Calculated properties

1. FeGeV$_{2}$(100) [Ama2], terminated by VFeGe over V: r2SCAN work function Φ 4.35 eV
2. BO$_{9}$Tb$_{3}$W(11$\bar{2}$0) [P6$_{3}$], terminated by Tb over TbO$_{2}$: r2SCAN (remark: 4f levels left out) energy of filled surface states above the top of the valence band 0.17 eV, mean of the two principal surface stresses (tension positive) -0.1 N/m
3. indium monofluoride(100) [P4/nmm], terminated by InF over InF: r²SCAN+rVV10 perpendicular relaxation of the outermost indium atoms away from the slab's central plane 0.04 Å, perpendicular relaxation of the outermost fluorine atoms away from the slab's central plane -0.08 Å
4. As$_{2}$Cr$_{2}$Sr(001) [I4/mmm], terminated by half a layer of Sr over As: r2SCAN sphere-integrated magnetisation of the outermost chromium atoms 3.14 μ_B
5. silicon, As$_{Si}$–Vac$_{Si}$ center: HSE06 (remark: the host may rearrange around v_Si(-2)) pairing energy for Fermi energy at the conduction band edge (positive if bound) 1.57 eV
6. ZrCoAs [Pnma], As migration by the interstitial mechanism, path: the easiest: r²SCAN on a learned potential's paths migration energy 1.05 eV
7. stannite-type CoCu$_{2}$S$_{4}$Si(001), terminated by half a layer of Cu over 2 S, from the bulk band edges: HSE06 electron affinity χ 3.46 eV
8. Cu$_{1.5}$Fe$_{1.5}$Sn [P6$_{3}$/mmc], random substitutional alloy: r2SCAN energy of mixing 81.2 meV/atom, enthalpic interaction parameter 0.433 eV per shared site, net spin moment m$_{s}$ 1.03 μB/atom, theoretical density 8.70 g/cm3, excess volume over the linear Vegard interpolation between end members 0.8 %